DFT results

At the HISS level, CrB-type YSi (Cmcm) shows a min. optical phonon freq. at Γ (imag. as negative) of 159.1 cm⁻¹. According to AM05, Zr3Ti3SiAs2 (P-62m) has an average DOS within approximately ±0.2 eV of the Fermi level of 0.430 states/eV per atom.